Computed values

At the DFT-PBEsol level, ordered NaBr0.5Cl0.5 (P4/mmm) shows a max. Γ phonon freq. (computed cell) of 180.9 cm^-1 and a mixing energy relative to NaCl and NaBr in the Fm-3m structure of 11.66 meV/atom.
At the DFT-PBEsol level, NaAlO2 (P41212) shows a hole effective mass (harmonic mean over directions) of 2.422 m0 and a max. Γ phonon freq. (computed cell) of 861.1 cm^-1.
At the DFT-PBEsol level, CuZr2 (C2/m) shows a lattice parameter a of 10.47 Å, a b-axis lattice constant of 3.205 Å, a unit cell dimension c of 8.092 Å, a density ρ of 7.243 g/cm³, a mean nearest-neighbour distance of 2.638 Å and a β (conventional cell) of 123.8 °.
According to DFT-PBE, the (101) surface of thallium monoselenide (TlSe) (I4/mcm) (5.2 Å slab) has an electron affinity χ of 3.8 eV.